formula  system  method  remark  result
•N≡Si2Ga center near the Si3N4 interface with polar GaN surfaces  1.5 Å into the amorphous Si3N4 from interface 1, the Ga face, (0001), of GaN against Si3N4, total charge 0, reaction: N-H → bare N + H on a nearby anion  r2SCAN + harmonic transition-state theory  one path at one site in one model; only H's modes are counted; no tunnelling; not checked against measurements  kinetic isotope effect on the forward rate, hydrogen over deuterium (at 125 °C) 3.6; kinetic isotope effect on the forward rate, hydrogen over deuterium (at 400 °C) 2.2; kinetic isotope effect on the reverse rate, hydrogen over deuterium (at 125 °C) 3.5; kinetic isotope effect on the reverse rate, hydrogen over deuterium (at 400 °C) 2.3
host-network oxygen near the interface of a-InGa3Zn2O8 covered by a-HfO2  4.0 Å into the amorphous InGa3Zn2O8 from interface 2, total charge +1, reaction: O-H → H on another O, sought towards the channel's middle  r2SCAN + harmonic transition-state theory  one path at one site in one model; may include a change elsewhere in the stack; only H's modes are counted, with one too many at the saddle; no tunnelling; not checked against measurements  kinetic isotope effect on the forward rate, hydrogen over deuterium (at 125 °C) 1.4; kinetic isotope effect on the forward rate, hydrogen over deuterium (at 400 °C) 1.2